Calculated properties

Crystal & Case & Functional & Remark & Energy difference ΔE with respect to the AbA BcB stacking order [meV per unit cell] & Perpendicular distance between facing atomic planes of neighbouring layers [Å] & ΔV (top vacuum − bottom vacuum) [mV] \\
\hline
bilayer of H-MoSeTe (Se-Mo-Te from the bottom) midway between AbA BcB and AbA CaC stacking & sites labeled bottom to top, uppercase for anions and lowercase for cations & DFT (LDA) & not checked against measurements & 29.17 & 3.325 & 1249.3 \\